Fe7GaN2 (iron gallium nitride) (space group Fm-3m), N-site O, 1/8 substitution | DFT (PBEsol) | ΔE_sub -0.13 eV
Ru-Ni-Al compound RuNi3Al4 (space group Cmmm), Ru-site Pt, 1/4 substitution | hybrid DFT (HSE06) | ΔE_sub -0.32 eV
Ni6BSn2 (space group Fm-3m), (111) surface, 13.0 Å film | DFT (r2SCAN) | vacuum work function 4.79 eV
CaZnSi2N4 (space group I-4) | RPA@r2SCAN (remark: doubtful: it includes the strain energy of another functional's geometry) | ΔHf -1.05 eV atom⁻¹
Mg-Y-In compound Mg2Y3In (space group P4/mmm) | v2-sregTM | DOS within ~0.2 eV of EF 0.960 states/eV per atom
Sn4Si4C5Ge3 (space group P1), Si-site Al (site 2 of 4), 1/8 substitution | DFT (r2SCAN) (remark: doubtful) | ΔE_sub -0.30 eV
Cu2Ba2SO3 (space group Fmmm) | HSE12s | DOS within ~0.4 eV of EF 0.215 states/eV per atom | polycrystalline shear modulus in the Voigt-Reuss-Hill approximation 42.53 GPa | aggregate Young's modulus Y (VRH) 109.5 GPa | highest Γ-point phonon frequency of the simulation cell 571.4 cm⁻¹ | Hill-averaged Poisson ratio 0.288 | longitudinal sound velocity vl (polycrystalline) 4.996 km/s
Pd-Zn compound Pd5Zn6 (space group C2/m), Pd-site Pt (site 3 of 3), 1/15 substitution | DFT (LDA) (remark: doubtful: it includes the strain energy of another functional's geometry) | ΔE_sub -0.04 eV
TaHfS2Te2 (space group P3m1), neutral S vacancy (next to 3 Ta), supercell of 24 atoms | r2SCAN+rVV10 | DOS within ~0.4 eV of EF 0.330 states/eV per atom
Pd5PtGeSi2 (space group Amm2), (010) surface plane, 16.7 Å thin film | SevenNet-l3i5 (machine-learned potential) | surface energy σ 1.22 J/m2
Ti-Ru-Au compound Ti3Ru2Au (space group P4/mmm), neutral Ti antisite on the Au site, 24-atom host supercell, chemical potentials taken from the elemental phases | DFT (PBEsol) | E_f 0.45 eV
TaCoSi (tantalum cobalt silicide) (space group Pnma), neutral Ta vacancy, 24-atom host supercell, chemical potentials taken from the elemental phases | PET-OMat-S (machine-learned potential) | E_f 3.09 eV
Ta2RhC (space group R-3m), neutral C vacancy, 28-atom cell, from the pure elements | PET-OMAD-S (machine-learned potential) | E_f 2.15 eV
Mg-Ir-Rh compound Mg4IrRh3 (space group R-3m) | DFT (PBEsol) | ΔHf -0.33 eV atom⁻¹
U2Fe2Sn (space group P4/mbm), (100) surface, 7.2 Å film | DFT (PBEsol) | net magnetization 0.32 μ_B/atom
GaAlS3 (gallium aluminum sulfide) (space group R32), S-site P (site 1 of 2), 1/24 substitution | CAM-B3LYP | computed widest band gap in the vicinity of the Fermi level 3.962 eV | computed energy of the lowest unoccupied state relative to the highest occupied state 3.962 eV | net spin magnetization integrated over the cell 1 μ_B | maximum local spin moment 0.317 μ_B